Formula	Space group	Case	Functional	Remark	Result
tetragonal Mo1 Si2	I4/mmm	C11b-type, stress-relaxed [100] tensile test, constant hydrostatic P = 8 GPa, stress and strain referenced to the unstretched crystal at P	DFT-r2SCAN	past the first instability in r2SCAN	true stress at 15% elongation 43.2 GPa; true stress at 16% elongation 44.2 GPa; true stress at 17.5% elongation 42.6 GPa; true stress at 20% elongation 34.9 GPa
cubic Al1 Ni1	Pm$\bar{3}$m	stretched along [111] with all other stress components relaxed to a constant 4 GPa hydrostatic pressure, stress and strain in excess of their hydrostatic values	RPBE	past the first instability in r2SCAN	true stress at 15% elongation 21.2 GPa; true stress at 17.5% elongation 21.9 GPa; true stress at 20% elongation 22.4 GPa; true stress at 22.5% elongation 22.6 GPa; true stress at 25% elongation 22.7 GPa; true stress at 27.5% elongation 22.5 GPa
cubic Ce1 O2	Fm$\bar{3}$m	fluorite structure, uniaxial tension along [110], all other stress components relaxed	DFT-PBEsol	past the first instability in r2SCAN	true stress at 15% elongation 16.4 GPa; true stress at 17.5% elongation 17.6 GPa; true stress at 20% elongation 18.5 GPa; true stress at 22.5% elongation 19.0 GPa; true stress at 25% elongation 19.3 GPa; true stress at 27.5% elongation 19.4 GPa
cubic N1 Nb1	Fm$\bar{3}$m	tensile loading in the [111] direction, uniaxial stress state	DFT-PBEsol	in r2SCAN the structure is unstable, or nearly so, even before it's strained	true stress at 27.5% elongation 64.9 GPa; true stress at 30% elongation 71.6 GPa; true stress at 32.5% elongation 78.0 GPa; true stress at 35% elongation 84.0 GPa; true stress at 37.5% elongation 89.3 GPa; true stress at 40% elongation 93.8 GPa